Calculations on a (0001)-oriented Ti3Nb2Al2 surface (space group R-3m, #166) (13.3 Å thin film) with r2SCAN+rVV10 (remark: doubtful: it includes the strain energy of another functional's geometry) yield a surface energy of 2.71 J/m2.
With AM05, we obtain for InGe (space group P4/mmm) (remark: doubtful: it relaxed to a cell whose proportions differ from the given one's by over 8%) a theoretical band gap of 0.00 eV.
Calculations on Co13Au2Ni12 (space group I4/mmm, #139) (distant dopant pair) with DFT (r2SCAN) yield a mean density of states in a window of roughly ±0.4 eV centred on EF of 0.860 states/eV per atom, a spin polarization ratio near the Fermi energy of -68.65 %, a net spin magnetisation per cell of 32.52 Bohr magnetons, a largest local magnetic moment (spin contribution) of 1.990 Bohr magnetons and a pair interaction energy (negative = attractive) of -0.259 eV.
With hybrid DFT (HSE06), we obtain for a neutral Pt-on-Zr antisite defect in Zr3Ti2Pt3 (space group P6_3/mcm, #193) (32-atom cell, μi = μi(pure element)) (remark: doubtful: it includes the strain energy of another functional's geometry) an E_form of 0.57 eV.
Calculations on a substitutional Ga impurity at the Al site (next to 6 Al, 2 Cu and 6 Ni) in CoNi3Cu2Al6 (space group Amm2, #38) (on 1 of 12 sublattice sites) with DFT-PBEsol yield an energy of substitution of 0.48 eV.
Calculations on NiPt3Ag5 (space group Imm2, #44) with DFT (r2SCAN) yield a mean atomic volume of 15.8 Å³/atom.
Calculations on HfCrFeAl (space group F-43m) with MACE-MPA-0 (machine-learned potential) yield a Voigt–Reuss–Hill shear modulus of 85.06 GPa, a polycrystalline Young's modulus (Hill) of 211.4 GPa, an elastic tensor component C11 of 226.1 GPa, an elastic tensor component C12 of 92.59 GPa, an elastic tensor component C44 of 100.0 GPa and a ν_VRH of 0.243.
With AM05, we obtain for La3Rh2PtSn3 (space group P31m, #157) a mean density of states in a window of roughly ±0.4 eV centred on EF of 0.534 states/eV per atom.
Calculations on a substitutional Mg impurity at the Ag site (next to 8 Ag and 4 Ga) in ordered Ag3Ga0.5Al0.5 (space group P4/mmm, #123) (on 1 of 24 sublattice sites) with DFT-PBEsol yield a mean density of states in a window of roughly ±0.4 eV centred on EF of 0.301 states/eV per atom.
Calculations on a substitutional Ga impurity at the Zn site in YSc2Pd4Zn (space group R-3m, #166) (on 1 of 4 sublattice sites) with DFT (r2SCAN) yield an energy of substitution of -0.29 eV.
With OFR2, we obtain for a substitutional Cl impurity at the Se site (site 2 of 3) in Hf4S3Se3Te2 (space group Cm, #8) (on 1 of 6 sublattice sites) a mean density of states in a window of roughly ±0.4 eV centred on EF of 0.270 states/eV per atom.
With HSE06+D3, we obtain for a freestanding sheet of InGa2Te3 (space group C2/m, #12) (2 layers thick) a cleavage energy Ecl of 0.19 J/m2.